When a surface Ir atom (bonded to 9 Ir, and to Zr of the adsorbate; 0.1 Å above the adsorbate-free surface's top heavy atom) beside reacted ZrCp(NMe2)3 (split into C9H17N2Zr (on Ir) and C2H6N (on Ir)) on bare Ir(111) (coverage 0.98 per nm²) is calculated with r²SCAN+rVV10 (remark: other products may be lower), the minimum Ir–Ir bond length is 2.66 Å, the Ir-Ir bond length (max) is 2.84 Å and the length of the Ir-Zr bond to the adsorbed species is 2.70 Å.